DFT-HSE06 predicts that Bi at the Al position in α-alumina [#167] (charge -1, spin 1/2, about C3 symmetry, nucleus: O with 4 Al at 1.88 to 2.00 Å, 2.95 Å from the atom with the most spin, mean of 3 alike) has a principal component of A(¹⁷O) with the smallest absolute value of -48.8 MHz, an oxygen-17 hyperfine interaction tensor eigenvalue with the middle absolute value of -48.9 MHz, a largest-magnitude principal value of the ¹⁷O hyperfine tensor of -64.8 MHz and a core contribution to the ¹⁷O Fermi contact term of 3.33 MHz.
DFT-HSE06 gives Sc_Hf–Si_Hf in monoclinic HfO2 (charge -2, spin 1/2, about C1 symmetry, nucleus: O with 1 Si at 1.68 Å, 1 Hf at 2.09 Å and 1 Sc at 2.15 Å, 1.68 Å from the atom with the most spin) a principal component of A(¹⁷O) with the smallest absolute value of -24.3 MHz, an oxygen-17 hyperfine interaction tensor eigenvalue with the middle absolute value of -24.9 MHz, a largest-magnitude principal value of the ¹⁷O hyperfine tensor of -50.4 MHz and a core contribution to the ¹⁷O Fermi contact term of 6.25 MHz.
DFT-HSE06 gives Be_Ga–F_O in monoclinic Ga2O3 (charge +1, spin 1/2, on the Ga site with 4 O at a mean 1.84 Å and the O site with 3 Ga at a mean 1.91 Å, about C1 symmetry, nucleus: O with 3 Ga at 1.87 to 1.99 Å, 2.43 Å from the atom with the most spin) a principal component of A(¹⁷O) with the smallest absolute value of -11.2 MHz, an oxygen-17 hyperfine interaction tensor eigenvalue with the middle absolute value of -11.2 MHz, a largest-magnitude principal value of the ¹⁷O hyperfine tensor of -116 MHz and a core contribution to the ¹⁷O Fermi contact term of 29.8 MHz.
DFT-HSE06 predicts that Hf_Zr–Nb_Zr in monoclinic ZrO2 (charge -1, spin 1, about C1 symmetry, nucleus: O with 3 Zr at 2.14 to 2.22 Å and 1 Nb at 2.27 Å, 2.27 Å from the atom with the most spin) has a principal component of A(¹⁷O) with the smallest absolute value of 0.26 MHz, an oxygen-17 hyperfine interaction tensor eigenvalue with the middle absolute value of 1.13 MHz, a largest-magnitude principal value of the ¹⁷O hyperfine tensor of 3.78 MHz and a core contribution to the ¹⁷O Fermi contact term of 0.54 MHz.
DFT-HSE06 predicts that Al_Zr–N_O in HfZrO4 [Pc] (polar orthorhombic phase, Hf and Zr in alternate (001) planes, charge -1, spin 1/2, on the O site with 1 Hf and 2 Zr at a mean 2.11 Å, about C1 symmetry, nucleus: O with 2 Zr at 2.02 to 2.20 Å and 1 Hf at 2.12 Å, 2.7 Å from the atom with the most spin) has a principal component of A(¹⁷O) with the smallest absolute value of -6.42 MHz, an oxygen-17 hyperfine interaction tensor eigenvalue with the middle absolute value of -6.54 MHz, a largest-magnitude principal value of the ¹⁷O hyperfine tensor of -27.5 MHz and a core contribution to the ¹⁷O Fermi contact term of 5.65 MHz.
DFT-HSE06 predicts that Hf_Si–Hf_Si in alpha-quartz SiO2 [P3221] (charge +1, spin 1/2, about C1 symmetry, nucleus: O with 1 Si at 1.61 Å and 1 Hf at 1.90 Å, 2.51 Å from the atom with the most spin) has a principal component of A(¹⁷O) with the smallest absolute value of 1.44 MHz, an oxygen-17 hyperfine interaction tensor eigenvalue with the middle absolute value of 1.83 MHz, a largest-magnitude principal value of the ¹⁷O hyperfine tensor of -25.7 MHz and a core contribution to the ¹⁷O Fermi contact term of 7.38 MHz.
DFT-HSE06 predicts that Si_Ge–V_O in rutile GeO2 [P42/mnm] (charge +1, spin 1/2, about C2v symmetry, nucleus: O with 3 Ge at 1.87 to 1.93 Å, 1.87 Å from the atom with the most spin) (remark: this charge is never the stable one) has a principal component of A(¹⁷O) with the smallest absolute value of -146 MHz, an oxygen-17 hyperfine interaction tensor eigenvalue with the middle absolute value of -149 MHz, a largest-magnitude principal value of the ¹⁷O hyperfine tensor of -195 MHz and a core contribution to the ¹⁷O Fermi contact term of 9.26 MHz.
DFT-HSE06 predicts that the Al_Y defect in cubic Y2O3 [Ia-3] (charge +1, spin 1/2, on the Y site with 6 O at a mean 2.28 Å, about C1 symmetry, nucleus: O with 1 Al at 1.87 Å and 3 Y at 2.39 to 2.57 Å, 2.77 Å from the atom with the most spin) has a principal component of A(¹⁷O) with the smallest absolute value of 4.06 MHz, an oxygen-17 hyperfine interaction tensor eigenvalue with the middle absolute value of 4.40 MHz, a largest-magnitude principal value of the ¹⁷O hyperfine tensor of -38.3 MHz and a core contribution to the ¹⁷O Fermi contact term of 12.0 MHz.
DFT-HSE06 gives Al_Si–H_i in zircon (ZrSiO4) (charge +1, spin 1/2, about C1 symmetry, nucleus: O with 1 Si at 1.64 Å and 2 Zr at 2.19 to 2.32 Å, 2.79 Å from the atom with the most spin) a principal component of A(¹⁷O) with the smallest absolute value of 0.04 MHz, an oxygen-17 hyperfine interaction tensor eigenvalue with the middle absolute value of 0.17 MHz, a largest-magnitude principal value of the ¹⁷O hyperfine tensor of -12.5 MHz and a core contribution to the ¹⁷O Fermi contact term of 3.25 MHz.